Crystal & Space group & System & Theory & Result \\
\hline
AgCuO4 & Imma & (110) surface, 6.1 Å film & SevenNet-l3i5 (machine-learned potential) & γ$_{surf}$ 0.33 J m⁻² \\
AsSbI6 & R3 & sheet, 2 layers & PBE+D3(BJ) & computed VBM–CBM gap 1.97 eV \\